First-principles data

We ran r²SCAN on Be migration by the vacancy mechanism in MoC [P-6m2] (on Mo's site, paired with a vacancy of Mo) (remark: this method missed its lab check) and found that its activation energy of diffusion at a fixed vacancy concentration is 1.96 eV.
We ran r²SCAN-D4//ωB97X-D3(BJ) on the gas-phase abstraction Rh(EtCp)(cod) + H → Rh(cyclo[C(CH2CH2)CHCHCHCH])(cod) + H2 (cod: 1,5-cyclooctadiene) (remark: the same calculation in ωB97M-V missed its lab check on activation energies) and found that its enthalpy of the doublet transition state relative to the separated reactants at 298 K is 7.5 kJ mol⁻¹.
We ran r²SCAN+rVV10 on a shorted capacitor of polar (Pca21) HfO2 (111) between Ru(0001) electrodes (8 cation planes thick, hcp Ru strained to fit the film, abrupt single-domain model, polarization counted from cubic fluorite) (remark: not checked against measurements) and found that its out-of-plane polarisation at the film centre normalised to the bulk value is 106 %.
When the (Li_Ga + Fe_Ga) complex in monoclinic gallia (charge -2, spin 5/2, on the Ga site with 6 O at a mean 2.00 Å and the Ga site with 6 O at a mean 2.00 Å, about C1 symmetry, nucleus: O with 3 Ga at 1.85 to 2.11 Å and 1 Fe at 2.08 Å, 2.08 Å from the atom with the most spin) is calculated with HSE06, the isotropic hyperfine parameter a for ¹⁷O is -9.87 MHz, the anisotropic part b of the ¹⁷O hyperfine interaction (A∥ = a_iso + 2b) is -2.89 MHz, the eQV_zz/h at the ¹⁷O nucleus is -2.99 MHz, the EFG asymmetry parameter η is 0.47, the spin density integrated over the atom's Voronoi cell is 0.079 electrons and the l = 0 projected spin population in the atom's PAW sphere is 0.006 electrons.
We ran ωB97M-V//r²SCAN+rVV10 on the reaction Al(tfac)2* + F* → AlF(tfac)2(g) (tfac = trifluoroacetylacetonate) at the added Al atom (originally bonded to 5 F) on α-AlF₃(011̄2) decorated with a single added AlF₃ unit (1.92 nm² cell) (remark: not checked against measurements) and found that its desorption energy of the volatile etch product is 3.89 eV.
We ran HSE06 on the (Sn_Ga + Be_Ga) complex in zinc blende gallium monoarsenide (in its lowest form at each charge) and found that its relaxation volume in charge state 0 is -2.6 Å^3, its biaxial strain coefficient of the defect formation energy ((001) plane, tensile positive), lowest value over all orientations, charge state 0 is 13 meV/%, its upper bound over defect orientations of the formation energy change per unit tensile biaxial strain in the (001) plane, defect charge 0 is 15 meV/% and its strain derivative of the defect formation energy under uniaxial tension along [110], charge state 0 is 7 meV/%.
When an Li atom inserted into amorphous Ir₄₅Ta₅₅ (relaxed from the largest voids, mean over sites) is calculated with RPBE on r²SCAN geometries (remark: not checked against measurements; a learned potential made the glass; some hops end in hardly any well), the E_sol(TS) of the lowest-barrier hop, ref. bulk Li is 1.65 eV.
We ran rev-vdW-DF2 on an ordered monolayer of the thiol C18H38S (R-SH → RS* + ½ H2, R = octadecyl) on uncoated ZrN(100) substrate (3.18 molecules per nm², 1 per cell) (remark: this kind of calculation missed its lab check; such tilts were far too large) and found that its chain tilt angle from the surface normal is 57 deg.
When a Ga atom (neighbours O at 1.84, 1.89, 1.89, 1.93 and 2.23 Å; nearest metal Ga at 2.86 Å; 3.77 Å from the defect) at an O vacancy (charge +2; the missing O was bonded to 3 Ga; nearest metals Ga at 2.1 Å, Ga at 2.6 Å, Ga at 2.7 Å, Ga at 2.9 Å and Ga at 3.8 Å) in amorphous Ga-Zn oxide (Ga:Zn = 5:1) is calculated with r²SCAN (remark: not checked against measurements; a learned potential made the glass; includes a lasting rearrangement of the glass; without the cell's charged background, about 0.2 eV higher per unit of positive charge; with the core hole its sign may differ), the initial-state gallium 1s core-electron binding energy minus its mean value in the film without defects is 0.07 eV and the defect-induced initial-state shift in the Ga 1s binding energy of the same atom is 0.62 eV.
When the reaction Hf(cyclo[C(CH2)CHCHCHCH])(CH3O)(MeCp)(CH3)* → Hf(CH3O)(MeCp)(CH3)* + cyclo[C(CH2)CHCHCHCH]* on Si-terminated HfSi(210) (axes b < c < a) is calculated with rev-vdW-DF2 (remark: this method puts whole depositions too far uphill; an adsorbate's ring lies on the surface, and has nearly left its metal), the energy of reaction with all species adsorbed separately is -0.92 eV.
We ran HSE06 on an O vacancy near the interface of amorphous Y2O3 on amorphous SiO2 (1.3 Å into the amorphous Y2O3 from interface 1, total charge 0, reaction: among the atoms of the O vacancy + H2, a step that breaks Y-O, Y-H, Y-O and Y-H and forms Y-H, Y-O, Y-H and Y-H) (remark: one path at one site in one model; a more direct path may be much lower; an end point may not be fully relaxed; more than one step, with one saddle converged; the path dips below its end; not checked against measurements) and found that its reverse activation energy is 1.29 eV.
We ran rev-vdW-DF2 on Ta substituting for Si at the coincidence CoSi₂–bilayer graphene interface (Si-terminated CoSi₂(111)) (one solute atom per 1.10 nm², matched at 3:7 surface cells, rotated by 10.9°, graphene strained by 0.1% and 0.1%) (remark: the same calculation in r2SCAN missed its lab check; an idealized interface, with no sites tried inside the graphene) and found that its free-surface minus interface segregation energy per solute atom (Rice-Wang, negative = embrittling), with the solute on the CoSi₂ fracture surface is 0.00 eV.